Calculated properties

According to PBEsol+D3, ordered Mg$_{0.4}$Cd$_{0.2}$Zn$_{0.4}$O [No. 160] (ordering with R3m symmetry, 30% of pairs unlike) (remark: doubtful: it includes the strain energy of another functional's geometry) has an energy relative to the R3m order with 40% unlike pairs of -1.554 meV/atom.